hexagonal ZrMn₂Be₃ [P6/mmm] / r2SCAN / crystal density: 5.02 g cm⁻³ / signed distance to the hull of all other phases (positive above): 114 meV/atom / cohesive energy (E_coh): 4.03 eV/atom / D(E_F): 0.06 per eV per atom